{"formula": "alpha-quartz silica", "sg": "P3221, no. 154", "case": "C_O, charge +1, spin 1/2, about C1 symmetry, nucleus: Si with 4 O at 1.59 to 1.64 Å, 4.24 Å from the atom with the most spin", "xc": "PBEsol on HSE06 geometries", "remark": "this charge is never the stable one", "net spin on the atom (in its Voronoi cell) [electrons]": 0.003}
{"formula": "unsupported 6-cation-layer ZrO2 (100) slab cleaved from the monoclinic P21/c phase", "case": "adsorbate-free", "xc": "HSE06 on r²SCAN+rVV10 geometries", "remark": "this method missed its lab check; the k-mesh can miss a band edge", "ionisation energy (from the bulk band edge, mean of both faces) [eV]": 8.52}
{"formula": "CH2NC adsorbed on the Ni (111) facet", "xc": "optB88-vdW//rev-vdW-DF2", "remark": "the same calculation in rev-vdW-DF2 missed its lab check", "formation energy (against CH4(g), NH3(g) and H2(g)) [eV]": 3.07}
{"formula": "zinc-blende GaAs", "sg": "F-43m", "case": "Ta on Ga's site", "xc": "DD-RSH-CAM", "zero phonon line (electron capture at charge +1) [eV]": 1.01, "relaxation energy (electron capture at charge +1) [eV]": 0.12, "mean phonon energy (electron capture at charge +1) [meV]": 26, "lower bound on the Huang Rhys factor (electron capture at charge +1)": 4.4, "classical barrier to nonradiative capture (electron capture at charge +1) [eV]": 1.72, "emission peak if radiative (electron capture at charge +1) [eV]": 0.89}
{"formula": "CrB-type calcium monosilicide", "xc": "TASK", "remark": "not checked against measurements", "ballistic conductance per area (across the (111) plane) [×10¹⁵ S/m²]": 0.221, "ballistic conductance per area (mean over all planes) [×10¹⁵ S/m²]": 0.194}
{"formula": "Se vacancy filled by NO in a freestanding 2H-WSe2 monolayer", "xc": "rev-vdW-DF2", "remark": "a lower bound, as the guest's own compounds aren't counted; not checked against measurements", "formation energy when neutral (W-rich, with N from N2 gas and O from O2 gas) [eV]": -0.10, "formation energy when neutral (Se-rich, with N from N2 gas and O from O2 gas) [eV]": 0.64}
{"formula": "gaseous MoO2(acac)2", "case": "acac: acetylacetonato", "xc": "PBE0-D3(BJ)", "shortest Mo-O distance (centre to ligand) [Å]": 1.675, "longest Mo-O distance (centre to ligand) [Å]": 2.218, "intrinsic atomic orbital charge on the central Mo [e]": 1.81, "Bader charge on the central Mo [e]": 2.79}
{"formula": "amorphous Al2O3 with 7.2 OH per nm²", "case": "reaction Zr(NMe2)4 → Zr(NMe2)3* + NMe2* (Zr(NMe2)4 = tetrakis(dimethylamido)zirconium), 1.11 nm² cell, gas at 10 Pa", "xc": "transition-state theory on r²SCAN+rVV10", "remark": "this method missed its lab check on sticking probabilities; crowded by its periodic images; includes a surface proton's move; one patch of a glass that a learned potential made; other bonds change too; the product can fall back, so it assumes a further step that takes 1 s; the saddle may be that of another motion; the slab has a lower form; with estimated vibrations", "log10 of the net rate per site in s⁻¹, ignoring competing reactions (150 °C)": -9.9, "log10 of the net rate per site in s⁻¹, ignoring competing reactions (250 °C)": -8.6, "log10 of the net rate per site in s⁻¹, ignoring competing reactions (350 °C)": -10.3, "log10 of the net rate per site in s⁻¹, ignoring competing reactions (450 °C)": -11.8}